Calculated properties

| Compound | Case | Method | Remark | Result |
|---|---|---|---|---|
| SiF3-NHSiH3 + H2O reaction in aqueous solution (Si–N cleavage, silicon nitride cluster model) | associative mechanism, in pure water, 2 extra water molecules treated explicitly | PBE0-D3(BJ)/SMD//B3LYP-D4 | this method missed its lab check; ωB97M-V's Si-N barriers are far below those from measured etch rates | Gibbs free energy barrier at 25 °C (largest rise from the reactants or any preceding minimum) 48.9 kJ mol⁻¹; log10(k_Eyring/s⁻¹) per bond at 25 °C in pure water 4.2 |
| the aqueous cleavage of the Si-Si bond of SiHF2-SiH3 (a cluster model of silicon) by F⁻ with NH4⁺ | 3 further explicit waters, etchant at 1 mol/L, its parts already together, associative path | r²SCAN-D4/SMD//B3LYP-D4 | this method missed its lab check | ΔG‡ at 25 °C (maximum rise in G from the reactants or any prior on- or off-path minimum) 69.8 kJ mol⁻¹; log10 k (Eyring, per bond, k in s⁻¹, 25 °C, 1 M preassociated etchant) 0.6 |